Task: estimate the SevenNet-l3i5+D3(BJ) (machine-learned potential) result for PbTa<sub>2</sub>O<sub>6</sub> in #123 (under uniaxial strain of +2.25% in the [001] direction).
Answer: atomic volume 14.2 Å3/atom